RuIr (10-10) (space group P-6m2) by r²SCAN => surface formation energy 3.0 J m-2
WRu2Ir (space group Ama2), (010) surface by r²SCAN => surface formation energy 2.9 J m-2
Cs₂ZrO₃ (001) (space group Cmce) by r2SCAN+rVV10 => surface formation energy 0.3 J m-2
Mg₄Sc₅In₃S₁₆ (10-17) (space group R-3m) by r2SCAN+rVV10 (remark: may be polar) => surface formation energy 0.9 J m-2
PbY₈Ta₃O₂₁ (111) (space group C2) by r²SCAN (remark: may be polar) => surface formation energy 1.2 J m-2
CuP₁₅ (011) (space group P2₁/c) by r²SCAN => surface formation energy 0.1 J m-2
Ba₆AsH₆I₃ (10-17) (space group R-3m) by r²SCAN => surface formation energy 0.4 J m-2
HfAlSi (021) (space group Cmcm) by r²SCAN => surface formation energy 1.6 J m-2
Nd₂CuGa₃ (20-21) (space group P6/mmm) by r²SCAN => surface formation energy 1.1 J m-2
Ti₄Ru₇As₆ (321) (space group Im-3m) by r²SCAN => surface formation energy 1.6 J m-2
Zr₃Pt₂CuIn₂Sb (20-1) (space group Cm) by r²SCAN (remark: may be polar) => surface formation energy 1.8 J m-2
LaYB₂O₆ (100) (space group P-1) by r²SCAN => surface formation energy 1.1 J m-2